Calculated properties

At the r2SCAN meta-GGA level, BaV$_{4}$O$_{6}$ (#123) shows a real refractive index (589 nm) of 2.469, a real refractive index (193 nm) of 1.737 and an extinction coefficient at 193 nm of 0.971. According to revTPSS, SrCoHgGa2 (P4/mmm) (remark: doubtful) has a real refractive index (589 nm) of 4.043. According to r2SCAN meta-GGA, AuGaS$_{2}$ (#122) (remark: doubtful: two programs disagree under PBEsol) has a real refractive index (589 nm) of 3.191, an extinction coefficient at 589 nm of 0.429 and an extinction coefficient at 193 nm of 1.705. At the GGA-PBEsol level, TiMoNiRu$_{5}$ (#25) (remark: doubtful: two programs disagree under PBEsol) shows a real refractive index (589 nm) of 3.752, an extinction coefficient at 589 nm of 5.359 and an extinction coefficient at 193 nm of 2.607. According to WC, NiPt$_{3}$Si$_{8}$ (#221) (remark: doubtful) has a real refractive index (589 nm) of 3.565 and an extinction coefficient at 589 nm of 2.120. At the B3PW91 level, HfS$_{2}$ (#187) (remark: doubtful) shows a real refractive index (589 nm) of 3.072 and an extinction coefficient at 589 nm of 0.070. As measured, HfS2 (P-3m1) has a refractive index of 2.49. According to WC, PbSn$_{2}$ZnTe$_{4}$ (#25) (P = 1.5 GPa) (remark: doubtful) has a real refractive index (589 nm) of 4.100. At the r2SCAN meta-GGA level, V$_{3}$Re$_{5}$ (#123) shows a real refractive index (589 nm) of 4.271 and a real refractive index (193 nm) of 1.022. At the r2SCAN meta-GGA level, V$_{3}$B$_{2}$ (#127) (+1.6% biaxial (001) strain at constant perpendicular cell length) shows a real refractive index (589 nm) of 3.614. At the GGA-PBEsol level, C<sub>2</sub>MnSc<sub>2</sub> (C2/m) shows a real refractive index (589 nm) of 2.981, a real refractive index (193 nm) of 1.507 and an extinction coefficient at 193 nm of 1.810. According to SCAN+rVV10, Nb3W4Mo (P4/mmm) (-3% uniaxial strain along [110]) (remark: doubtful) has a real refractive index (589 nm) of 3.300. According to r2SCAN meta-GGA, Hf$_{2}$CN (#12) (P = 4.5 GPa) has a real refractive index (589 nm) of 0.934 and a real refractive index (193 nm) of 2.537. According to GGA-PBEsol, Nb4W5Mo (P4/mmm) (remark: doubtful: two programs disagree under PBEsol) has a real refractive index (589 nm) of 3.367 and an extinction coefficient at 589 nm of 3.609. According to GGA-PBEsol, CsFeO6I (P312) (at 5 GPa) has a real refractive index (589 nm) of 2.920, an extinction coefficient at 589 nm of 0.295, a real refractive index (193 nm) of 1.607 and a strong-absorption edge at α = 10 × 10⁴ cm⁻¹ of 2.218 eV. At the r2SCAN meta-GGA level, Au2AgCu2In (P-6m2) shows a real refractive index (589 nm) of 1.615 and an extinction coefficient at 193 nm of 1.538. According to r2SCAN meta-GGA, BiMoN$_{3}$ (#40) (remark: doubtful: two programs disagree under PBEsol) has a real refractive index (589 nm) of 4.130. At the r2SCAN meta-GGA level, Nb$_{5}$Mo$_{3}$ (#123) (remark: doubtful: two programs disagree under PBEsol) shows a real refractive index (589 nm) of 3.502 and an extinction coefficient at 589 nm of 3.774. At the r²SCAN+rVV10 level, ordered Hg$_{0.5}$Mg$_{0.5}$Se (#59) (remark: doubtful) shows a real refractive index (589 nm) of 3.393 and an extinction coefficient at 589 nm of 1.664. At the BEEF-vdW level, AgAuBi$_{8}$ (#21) shows a real refractive index (589 nm) of 2.607, a real refractive index (193 nm) of 0.694 and an extinction coefficient at 193 nm of 1.784. At the r2SCAN meta-GGA level, Sb2Te2Se (Immm) (remark: doubtful) shows a real refractive index (589 nm) of 3.983. According to GGA-PBEsol, Zn$_{2}$Hg$_{2}$SSe$_{3}$ (#113) (remark: doubtful: two programs disagree under PBEsol) has a real refractive index (589 nm) of 3.131. According to DFT-LDA, W$_{5}$Mo$_{7}$ (#10) (+2% biaxial strain parallel to (001)) (remark: doubtful) has a real refractive index (589 nm) of 4.367 and an extinction coefficient at 589 nm of 3.934. At the mBJ level, GeMg$_{4}$O$_{5}$ (#139) (P = 20 GPa) (remark: doubtful) shows a real refractive index (589 nm) of 1.888 and an extinction coefficient at 589 nm of 0.521. At the r2SCAN meta-GGA level, Cd$_{3}$PbS$_{3}$Se (#123) (remark: doubtful: two programs disagree under PBEsol) shows a real refractive index (589 nm) of 3.814 and an extinction coefficient at 589 nm of 0.611.